{"compound": "monoclinic Al3 Ga1 N2 P2", "space_group": "Pm", "system": "+4.5% uniaxial strain along [001], other dimensions held", "method": "DFT (LDA)", "calculated band gap [eV]": 0.35}
{"compound": "orthorhombic As1 Ga1 In3 P3", "space_group": "Amm2", "system": "+3% biaxial strain in the (001) plane", "method": "evGW0@r²SCAN", "calculated band gap [eV]": 0.95}